Simulation summary

ScNi6AsP3 in P-6m2 / PBEsol / DOS within ~0.4 eV of E_F: 0.562 states/eV per atom